rev-vdW-DF2 run on Cl* on Cu(111), 2.0 × 10¹⁴ Cl atoms/cm², lowest-energy position finished: Cl height above the topmost atoms of the clean surface = 1.89 Å, minimum Cl–Cu interatomic distance = 2.39 Å, Cl Bader charge = -0.50 e
harmonic transition-state theory on r²SCAN+rVV10//rev-vdW-DF2 run on the reaction CH3* → CH2* + H* on Al-terminated θ-CuAl2(001) (remark: the same calculation in rev-vdW-DF2 missed its lab check on barriers) finished: lg(k_fwd/s⁻¹) at 200 °C = -1.6, lg(k_fwd/s⁻¹) at 300 °C = 0.7, lg(k_fwd/s⁻¹) at 400 °C = 2.4, log10 of the reverse rate constant in s⁻¹ at 300 °C, per site at unit coverages = -0.4
DD-r²SCAN run on hexagonal GaN, Cu-for-Ga substitution (Cu_Ga), net magnetization 2 μB (q = 0), 1 μB (q = -1) (remark: such barriers missed their lab check, and real ones can be far lower) finished: Marcus activation energy for electron capture by the defect in charge state 0 = 2.18 eV, Marcus barrier for hole capture in charge state -1 = 0.37 eV
B2GP-PLYP-D3(BJ)//ωB97X-D3(BJ) run on gas-phase ion-pair formation e⁻ + CuCl(NCMe) → CuCl⁻ + MeCN⁺ + e⁻, NCMe: acetonitrile (remark: not checked against measurements) finished: thermochemical onset at 0 K = 12.63 eV
r²SCAN + SOC run on cubic Cu2LiSi (Fm-3m) (remark: not checked against measurements) finished: total Fermi surface area, summed over both spins = 33.5 Å⁻², Fermi velocity averaged over the Fermi surface = 11.2 ×10⁵ m/s, N(EF) = 0.217 states/(eV atom)
RPBE run on Si dangling bond bonded to two C atoms and one N atom near the interface between nitrided SiO2 and 4H-SiC(11-20), 0.6 Å into the 4H-SiC from interface 1, total charge 0, reaction: Si-H + HF → Si-F + H2 (remark: one path at one site in one model; not checked against measurements) finished: energy of the initial state with respect to a lone neutral passivated site and a free HF molecule = 0.67 eV, transition-state energy relative to the isolated neutral passivated site and gas-phase HF = 1.78 eV, asymptotic reaction energy (separated reactants to separated products) = -1.13 eV
r²SCAN+rVV10//rev-vdW-DF2 run on tetragonal Si2W (I4/mmm), (001) surface, outer planes as cut: Si/W/Si/Si at depths of 0.0/1.3/2.6/3.9 Å, axes: 3.2 × 3.2 × 7.9 Å (remark: not checked against measurements) finished: vacuum work function = 4.68 eV [experiment: Si2W (I4/mmm): work function = 4.62 eV]
harmonic transition-state theory on rev-vdW-DF2 run on elementary step CHNH2* + * → CNH2* + H* on Mo3Si(110) with Si termination (remark: this method missed its lab check on barriers) finished: lg(k_fwd/s⁻¹) at 200 °C = 4.1, lg(k_fwd/s⁻¹) at 300 °C = 5.8, lg(k_fwd/s⁻¹) at 400 °C = 6.9, log10 of the reverse rate constant in s⁻¹ at 300 °C, per site at unit coverages = 9.8